## Ru (0001), bare, reaction [C5H7O2]* + Ru(dmbd)(CO)3 → [C5H7O2]Ru(dmbd)(CO)2* + CO (Ru(dmbd)(CO)3 = tricarbonyl(2,3-dimethylbutadiene)ruthenium) at a full inhibitor layer of acetylacetone (enol) (bound by Hacac → C5H7O2* + ½ H2; 2.5 per nm²), less one molecule per cell,, 1.57 nm² supercell
optB88-vdW//r²SCAN+rVV10 results
remark: not checked against measurements; a spectator ligand has slipped on or left its metal; other bonds change too
energy of the adsorbed products relative to the separated reactants: -1.33 eV